4H-Ag in P63/mmc, (10-11) top surface, current along [-12-10], single crystal with fully diffuse surfaces / r²SCAN + a Boltzmann size-effect model / thin-film resistivity at 295 K (5 nm thick) 6.30 μΩ cm / thin-film resistivity at 295 K (10 nm thick) 4.40 μΩ cm / thin-film resistivity at 295 K (20 nm thick) 3.32 μΩ cm
L12 ScGa3, (001) top surface, current in that plane and perpendicular to [100], single crystal with fully diffuse surfaces / r²SCAN + a Boltzmann size-effect model (remark: not checked against measurements; its bulk resistivity comes from a calculation that missed its lab check) / thin-film resistivity at 295 K (5 nm thick) 21.7 μΩ cm / thin-film resistivity at 295 K (10 nm thick) 17.3 μΩ cm / thin-film resistivity at 295 K (20 nm thick) 14.9 μΩ cm